K2CuIrH6 [P-3m1], (11-20) surface, 11.3 Å film by MACE-MPA-0 (machine-learned potential) -> surface energy γ 0.32 J/m^2
Ti-Pd compound Ti5Pd [P4/mmm, tetragonal] by hybrid DFT (HSE06) -> mean density of states in a window of roughly ±0.2 eV centred on EF 0.682 states/eV per atom